zinc-blende cadmium monoxide was studied in r2SCAN meta-GGA, where its rms displacement along one axis at 0 K (Cd) equals 0.042 Å and its rms displacement along one axis at 0 K (O) equals 0.059 Å.
Within r2SCAN meta-GGA, Lu7YO12 (space group I212121) is found to have a rms displacement along one axis at 0 K (Lu) of 0.029 Å, a rms displacement along one axis at 0 K (Y) of 0.033 Å and a rms displacement along one axis at 0 K (O) of 0.053 Å.
Al1 Ni1 S7 Y3 (space group P63, hexagonal) was studied in r2SCAN meta-GGA, where its rms displacement along one axis at 0 K (Y) equals 0.041 Å, its rms displacement along one axis at 0 K (Ni) equals 0.046 Å, its rms displacement along one axis at 0 K (Al) equals 0.050 Å and its rms displacement along one axis at 0 K (S) equals 0.051 Å.
Within r2SCAN meta-GGA, Br3 Gd5 O10 Se2 (space group C2/m, monoclinic) is found to have a rms displacement along one axis at 0 K (Gd) of 0.032 Å, a rms displacement along one axis at 0 K (Se) of 0.038 Å, a rms displacement along one axis at 0 K (Br) of 0.052 Å and a rms displacement along one axis at 0 K (O) of 0.062 Å.
Within r2SCAN meta-GGA, Cs2Zn3O4 (space group Ibam) is found to have a rms displacement along one axis at 0 K (Cs) of 0.046 Å, a rms displacement along one axis at 0 K (Zn) of 0.045 Å and a rms displacement along one axis at 0 K (O) of 0.060 Å.
Within r2SCAN meta-GGA, brown phase BaNd2CuO5 is found to have a rms displacement along one axis at 0 K (Ba) of 0.038 Å, a rms displacement along one axis at 0 K (Nd) of 0.031 Å, a rms displacement along one axis at 0 K (Cu) of 0.037 Å and a rms displacement along one axis at 0 K (O) of 0.060 Å.
Within r2SCAN meta-GGA, MgZnGe2O6 (space group C2/c) is found to have a rms displacement along one axis at 0 K (Mg) of 0.050 Å, a rms displacement along one axis at 0 K (Zn) of 0.044 Å, a rms displacement along one axis at 0 K (Ge) of 0.035 Å and a rms displacement along one axis at 0 K (O) of 0.054 Å.
Within r2SCAN meta-GGA, Al2 Cs2 O7 Sb2 (space group P-3m1, trigonal) is found to have a rms displacement along one axis at 0 K (Cs) of 0.044 Å, a rms displacement along one axis at 0 K (Al) of 0.046 Å, a rms displacement along one axis at 0 K (Sb) of 0.038 Å and a rms displacement along one axis at 0 K (O) of 0.064 Å.
Within r2SCAN meta-GGA, Bi1 K3 O3 (space group I-43m, cubic) is found to have a rms displacement along one axis at 0 K (K) of 0.061 Å, a rms displacement along one axis at 0 K (Bi) of 0.038 Å and a rms displacement along one axis at 0 K (O) of 0.067 Å.
Within r2SCAN meta-GGA, BaPtTeO6 (space group P312) is found to have a rms displacement along one axis at 0 K (Ba) of 0.038 Å, a rms displacement along one axis at 0 K (Pt) of 0.027 Å, a rms displacement along one axis at 0 K (Te) of 0.029 Å and a rms displacement along one axis at 0 K (O) of 0.056 Å.
Within r2SCAN meta-GGA, Ca1 O3 Sr2 (space group Fddd, orthorhombic) is found to have a rms displacement along one axis at 0 K (Sr) of 0.038 Å, a rms displacement along one axis at 0 K (Ca) of 0.047 Å and a rms displacement along one axis at 0 K (O) of 0.061 Å.
Cd2 O1 Se1 (space group Cmc21, orthorhombic) was studied in r2SCAN meta-GGA, where its rms displacement along one axis at 0 K (Cd) equals 0.046 Å, its rms displacement along one axis at 0 K (O) equals 0.061 Å and its rms displacement along one axis at 0 K (Se) equals 0.048 Å.
Ba1 Fe2 Se3 (space group Pmc21, orthorhombic) was studied in r2SCAN+rVV10, where its rms displacement along one axis at 0 K (Ba) equals 0.047 Å, its rms displacement along one axis at 0 K (Fe) equals 0.046 Å and its rms displacement along one axis at 0 K (Se) equals 0.047 Å.
Within r2SCAN+rVV10, Ba1 Cu1 Te3 Y1 (space group Cmcm, orthorhombic) is found to have a rms displacement along one axis at 0 K (Ba) of 0.043 Å, a rms displacement along one axis at 0 K (Y) of 0.042 Å, a rms displacement along one axis at 0 K (Cu) of 0.056 Å and a rms displacement along one axis at 0 K (Te) of 0.040 Å.
Au2 Er1 In1 (space group Fm-3m, cubic) was studied in r2SCAN meta-GGA, where its rms displacement along one axis at 0 K (Er) equals 0.036 Å, its rms displacement along one axis at 0 K (Au) equals 0.041 Å and its rms displacement along one axis at 0 K (In) equals 0.041 Å.
Within r2SCAN meta-GGA, Co1 Eu1 O1 S1 (space group P63mc, hexagonal) is found to have a rms displacement along one axis at 0 K (Eu) of 0.036 Å, a rms displacement along one axis at 0 K (Co) of 0.045 Å, a rms displacement along one axis at 0 K (O) of 0.057 Å and a rms displacement along one axis at 0 K (S) of 0.050 Å.
Within r2SCAN meta-GGA, Ba1 Ga1 O6 Te1 (space group P-31c, trigonal) is found to have a rms displacement along one axis at 0 K (Ba) of 0.040 Å, a rms displacement along one axis at 0 K (Ga) of 0.041 Å, a rms displacement along one axis at 0 K (Te) of 0.034 Å and a rms displacement along one axis at 0 K (O) of 0.061 Å.
Within r2SCAN meta-GGA, Na1 O2 Pr1 (space group I41/amd, tetragonal) is found to have a rms displacement along one axis at 0 K (Na) of 0.072 Å, a rms displacement along one axis at 0 K (Pr) of 0.032 Å and a rms displacement along one axis at 0 K (O) of 0.060 Å.
Within r2SCAN+rVV10, Rb6HgS4 (space group P63mc) is found to have a rms displacement along one axis at 0 K (Rb) of 0.056 Å, a rms displacement along one axis at 0 K (Hg) of 0.041 Å and a rms displacement along one axis at 0 K (S) of 0.061 Å.
trirutile magnesium antimonate was studied in r2SCAN meta-GGA, where its rms displacement along one axis at 0 K (Mg) equals 0.048 Å, its rms displacement along one axis at 0 K (Sb) equals 0.028 Å and its rms displacement along one axis at 0 K (O) equals 0.052 Å.
As4 Cd1 Ge2 Zn1 (space group I-4, tetragonal) was studied in r2SCAN meta-GGA, where its rms displacement along one axis at 0 K (Cd) equals 0.044 Å, its rms displacement along one axis at 0 K (Zn) equals 0.049 Å, its rms displacement along one axis at 0 K (Ge) equals 0.041 Å and its rms displacement along one axis at 0 K (As) equals 0.042 Å.
Within r2SCAN+rVV10, 6R-tantalum(IV) selenide is found to have a rms displacement along one axis at 0 K (Ta) of 0.032 Å and a rms displacement along one axis at 0 K (Se) of 0.038 Å.
As3 Ba3 Nb1 O1 (space group Pnma, orthorhombic) was studied in r2SCAN+rVV10, where its rms displacement along one axis at 0 K (Ba) equals 0.041 Å, its rms displacement along one axis at 0 K (Nb) equals 0.036 Å, its rms displacement along one axis at 0 K (As) equals 0.047 Å and its rms displacement along one axis at 0 K (O) equals 0.060 Å.
zinc(II) chloride (space group P42/nmc, tetragonal) was studied in r2SCAN+rVV10, where its rms displacement along one axis at 0 K (Zn) equals 0.054 Å and its rms displacement along one axis at 0 K (Cl) equals 0.062 Å.
corundum-type Mg4Nb2O9 was studied in r2SCAN meta-GGA, where its rms displacement along one axis at 0 K (Mg) equals 0.050 Å, its rms displacement along one axis at 0 K (Nb) equals 0.032 Å and its rms displacement along one axis at 0 K (O) equals 0.053 Å.
Al2 Be1 N4 Si1 (space group I-42m, tetragonal) was studied in r2SCAN meta-GGA, where its rms displacement along one axis at 0 K (Be) equals 0.061 Å, its rms displacement along one axis at 0 K (Al) equals 0.041 Å, its rms displacement along one axis at 0 K (Si) equals 0.038 Å and its rms displacement along one axis at 0 K (N) equals 0.047 Å.
Within r2SCAN meta-GGA, Ta3SiC (space group Cmcm) is found to have a rms displacement along one axis at 0 K (Ta) of 0.027 Å, a rms displacement along one axis at 0 K (Si) of 0.042 Å and a rms displacement along one axis at 0 K (C) of 0.050 Å.
HfZrSi2O8 (space group I-4m2) was studied in r2SCAN meta-GGA, where its rms displacement along one axis at 0 K (Hf) equals 0.026 Å, its rms displacement along one axis at 0 K (Zr) equals 0.030 Å, its rms displacement along one axis at 0 K (Si) equals 0.038 Å and its rms displacement along one axis at 0 K (O) equals 0.053 Å.
Within r2SCAN meta-GGA, C4 Hf1 Ti3 (space group Pm-3m, cubic) is found to have a rms displacement along one axis at 0 K (Hf) of 0.024 Å, a rms displacement along one axis at 0 K (Ti) of 0.036 Å and a rms displacement along one axis at 0 K (C) of 0.051 Å.
lanthanum orthochromite (space group Pnma, orthorhombic) was studied in r2SCAN+U, where its rms displacement along one axis at 0 K (La) equals 0.033 Å, its rms displacement along one axis at 0 K (Cr) equals 0.034 Å and its rms displacement along one axis at 0 K (O) equals 0.056 Å.
B2 O6 Sn1 Zn1 (space group R-3, rhombohedral) was studied in r2SCAN meta-GGA, where its rms displacement along one axis at 0 K (Zn) equals 0.042 Å, its rms displacement along one axis at 0 K (Sn) equals 0.030 Å, its rms displacement along one axis at 0 K (B) equals 0.050 Å and its rms displacement along one axis at 0 K (O) equals 0.052 Å.
F1 Na1 O4 P1 Y1 (space group C2/m, monoclinic) was studied in r2SCAN meta-GGA, where its rms displacement along one axis at 0 K (Na) equals 0.075 Å, its rms displacement along one axis at 0 K (Y) equals 0.034 Å, its rms displacement along one axis at 0 K (P) equals 0.039 Å, its rms displacement along one axis at 0 K (O) equals 0.060 Å and its rms displacement along one axis at 0 K (F) equals 0.063 Å.